Computed values

We ran DFT (r2SCAN) on PbTaS2 (P63/mmc) and found that its mean interband ε″ (800–2500 nm) is 9.4. We ran DFT (r2SCAN) on orthorhombic CaZrO3 (Pnma) and found that its effective mass of electrons is 1.00 mₑ. We ran DFT (r2SCAN) on YbPd2Si (Pnma) and found that its μ0M is 0.060 T and its spin polarization ratio at the Fermi level is -73 %. When TaCrPt6 (P4/mmm) is calculated with DFT (r2SCAN), the intensity reflection coefficient at 450 nm is 59 %, the intensity reflection coefficient at 550 nm is 56 %, the intensity reflection coefficient at 633 nm is 60 % and the intensity reflection coefficient at 650 nm is 60 %. We ran DFT (r2SCAN) on HfTaMoIr (F-43m) and found that its intensity reflection coefficient at 450 nm is 62 %, its intensity reflection coefficient at 550 nm is 52 %, its intensity reflection coefficient at 633 nm is 56 % and its intensity reflection coefficient at 650 nm is 57 %. When PrSn2 (Cmmm) is calculated with DFT (r2SCAN), the width of the energy range where the principal components of Re ε differ in sign is 0.00 eV and the mean interband ε″ (800–2500 nm) is 38. When Li3TeI (P21/m) is calculated with r2SCAN+rVV10, the hole effective mass along [100] is 0.52 mₑ and the b-axis hole effective mass is 0.85 mₑ. When Ba2ZnSn (P21/m) is calculated with DFT (r2SCAN), the stiffness coefficient c46 is -2.7 GPa. When BaAg2SnTeS3 (P1) is calculated with r2SCAN+rVV10, the compression modulus is 32 GPa. We ran hybrid DFT (HSE06) on Nd3NiGaS7 (P63) (remark: 4f levels left out) and found that its calculated band gap is 2.90 eV. We ran r2SCAN+rVV10 on C21H24O11 (P1) and found that its ΔHf is -0.42 eV atom⁻¹. We ran r2SCAN+rVV10 on NaAgSrBr4 (Imma) and found that its silver 4d occupation number per atom is 9.9, its band center ε_4d − E_VBM of occupied Ag states is -1.63 eV, its bromine 4p occupation number per atom is 5.7 and its band center ε_4p − E_VBM of occupied Br states is -1.72 eV.